DFT results

* wurtzite GaN with Mg on 16.7% of the cation sites and Sn on 16.7% of the cation sites, stress-free, one quasi-random Ga32Mg8Sn8N48 cell: DFT (PBEsol) (remark: not checked against measurements) longitudinal sound speed along c at open circuit 7.32 km/s
* wurtzite Zn0.67Mg0.33O with Ga on 8.33% of the cation sites and compensating vacancies on 4.17% of the cation sites, stress-free, one quasi-random Zn26Mg16Ga4O48 cell: DFT (LDA) (remark: not checked against measurements) longitudinal sound speed along c at open circuit 6.31 km/s